Simulation summary

Crystal, Symmetry, System, Method, Remark, Theoretical bandgap energy [eV], experiment
low cristobalite (silica), -, "(001) slab, 12.3-Å-thick slab", N12-SX, -, 5.68, "bulk SiO2 (α-quartz, P3121): band gap = 8.9 eV"
CaY3Zr2N6, C2/m, -, MS-PBEl, -, 0.00, -
Pd2Se3, Cmcm, "sheet, 2 layers thick", DFT-LDA, -, 0.19, -
ZnPdAgSi2, C2, -, optB88-vdW, -, 0.00, -
AlCuNiNb, F-43m, "(110) slab, 4.2-Å-thick slab", DFT (PBEsol), -, 0.00, -
Ba3FeNb2O9, P-3m1, -, HSE06 hybrid DFT, doubtful, 1.69, -
AgAu2Y3CdMg2, Amm2, -, r2SCAN meta-GGA, -, 0.00, -
PbBa3O4, Amm2, -, MVS, -, 2.09, -
Re3MnSr4Si4, I-42m, -, r2SCAN+rVV10, not the ground state, 0.00, -
V6Au, R-3, "(10-10) surface, 9.7 Å film", r2SCAN+D3(BJ)-ATM+SOC, -, 0.00, -
LiCl2, P-1, "(100) slab, 7.0-Å-thick slab", HSE06 hybrid DFT, -, 4.46, -
Ni2KTeSe, Cmcm, -, HSE06 hybrid DFT, -, 0.00, -
In2ScYN4, P2_1/m, -, r2SCAN+SOC, -, 1.66, -
HgCdTe2, Pnma, -, WC, -, 0.29, -
TlCNS, Pbcm, -, TM, -, 1.99, -
AlPtZr, P-62m, -, optB88-vdW, -, 0.00, -
strontium selenate (SrSeO4), I4_1/a, "(001) slab, 12.1-Å-thick slab", HLE17, -, 4.39, -
Ir2Ti2Gd, Fmmm, -, DFT (PBEsol), -, 0.00, -
Ti2NbB4, Immm, "(010) surface, 8.1 Å film", HSE12+SOC, -, 0.00, -
InCrHf2, P4/mmm, "(110) slab, 9.2-Å-thick slab", HSE06 hybrid DFT, -, 0.00, -
Co6BSn2, Fm-3m, "(111) slab, 4.3-Å-thick slab", HSE06 hybrid DFT, -, 0.00, -
Ge4S2SeTe, R3m, "(11-20) slab, 5.9-Å-thick slab", HSEsol, -, 1.27, -
In2SiS, P-4m2, -, HSE06 hybrid DFT, -, 0.76, -
YLiS2, I4_1/amd, "(101) slab, 9.7-Å-thick slab", EV93, -, 2.84, -
HgGd, Pm-3m, -, r2SCAN meta-GGA, -, 0.00, -
Si3C2Ge, Pmn21, "(100) surface, 6.2 Å film", HSE06 hybrid DFT, -, 0.73, -
TaBa2O4, I4/mmm, "(001) slab, 13.3-Å-thick slab", HISS, -, 0.00, -
V6B3C, C2/m, -, DFT (PBEsol), -, 0.00, -
Sn4GeS5Se5, Cm, "sheet, 1L", HSE06+D3, -, 1.50, -
In2SnS, I-42d, "(110) surface, 6.6 Å film", HSE03+SOC, -, 0.57, -
Ga2InAsSb2, Imm2, "(010) slab, 12.9-Å-thick slab", HISS, -, 1.34, -
InAl5Se5S, Cm, -, mBJ, -, 1.97, -